[r2SCAN] CoZr4N5 (I4/m), spins ferromagnetic: unit cell dimension a = 7.185 Å, lattice parameter c = 4.527 Å, crystal density = 7.019 g/cm³, nearest-neighbor distance averaged over all atoms = 2.233 Å
[LDA] C₂₂H₁₂S₄ (P1̄), under an applied pressure of 4 GPa (remark: doubtful): reciprocal of the direction-averaged inverse hole effective mass = 3.156 m₀